Calculations on CsRbTi₄V₆O₂₄ (R-3) (temperature: 300, mass of: Rb, mass: 204.4) with Boltzmann equation in r2SCAN+U, with Rb's mass set to 204.4 yield a coherence fraction κ_C/κ_L at 300 K (r2SCAN+U, BTE, one element's mass changed) of 62.82 %, a τ_4ph⁻¹/τ_tot⁻¹ of heat-carrying modes (300 K, BTE, r²SCAN+U, modified mass for one element) of 24.0 %, a Λ_50 at 300 K (phonon BTE, r2SCAN+U, mass of one element changed) of 1.2 nm, an a-axis lattice thermal conductivity at 300 K (BTE, r2SCAN+U, atomic mass of one element modified) of 1.32 W/m·K, a b-axis κ_L at 300 K (r2SCAN+U, phonon BTE, one element's mass altered) of 1.32 W/m·K and a lattice thermal conductivity along the c axis at 300 K (BTE, r2SCAN+U, one element's mass altered) of 1.44 W/m·K.
Calculations on the platinum titanium oxide Pt₂TiO₆ (P4₂/mnm) (temperature: 300, mass of: Pt, mass: 47.9) with Boltzmann equation in r2SCAN+U, with Pt's mass set to 47.9 yield a coherence fraction κ_C/κ_L at 300 K (r2SCAN+U, BTE, one element's mass changed) of 1.62 %, a τ_4ph⁻¹/τ_tot⁻¹ of heat-carrying modes (300 K, BTE, r²SCAN+U, modified mass for one element) of 6.2 %, a Λ_50 at 300 K (phonon BTE, r2SCAN+U, mass of one element changed) of 69.0 nm, an a-axis lattice thermal conductivity at 300 K (BTE, r2SCAN+U, atomic mass of one element modified) of 28.92 W/m·K, a b-axis κ_L at 300 K (r2SCAN+U, phonon BTE, one element's mass altered) of 28.92 W/m·K and a lattice thermal conductivity along the c axis at 300 K (BTE, r2SCAN+U, one element's mass altered) of 37.56 W/m·K.
Calculations on Cu3AuO2 (R-3m) (temperature: 300, mass of: Au, mass: 107.9) with Boltzmann equation in r2SCAN+U, with Au's mass set to 107.9 yield a coherence fraction κ_C/κ_L at 300 K (r2SCAN+U, BTE, one element's mass changed) of 7.68 %, a τ_4ph⁻¹/τ_tot⁻¹ of heat-carrying modes (300 K, BTE, r²SCAN+U, modified mass for one element) of 29.3 %, a Λ_50 at 300 K (phonon BTE, r2SCAN+U, mass of one element changed) of 5.4 nm, an a-axis lattice thermal conductivity at 300 K (BTE, r2SCAN+U, atomic mass of one element modified) of 3.16 W/m·K, a b-axis κ_L at 300 K (r2SCAN+U, phonon BTE, one element's mass altered) of 3.16 W/m·K and a lattice thermal conductivity along the c axis at 300 K (BTE, r2SCAN+U, one element's mass altered) of 2.45 W/m·K.
With Boltzmann equation in r2SCAN+U, with Co's mass set to 27, we obtain for the potassium nickel cobalt oxide KNi₂CoO₆ (Cmcm) (temperature: 300, mass of: Co, mass: 27.0) a coherence fraction κ_C/κ_L at 300 K (r2SCAN+U, BTE, one element's mass changed) of 1.05 %, a τ_4ph⁻¹/τ_tot⁻¹ of heat-carrying modes (300 K, BTE, r²SCAN+U, modified mass for one element) of 9.8 %, a Λ_50 at 300 K (phonon BTE, r2SCAN+U, mass of one element changed) of 38.7 nm, an a-axis lattice thermal conductivity at 300 K (BTE, r2SCAN+U, atomic mass of one element modified) of 37.22 W/m·K, a b-axis κ_L at 300 K (r2SCAN+U, phonon BTE, one element's mass altered) of 42.53 W/m·K and a lattice thermal conductivity along the c axis at 300 K (BTE, r2SCAN+U, one element's mass altered) of 2.04 W/m·K.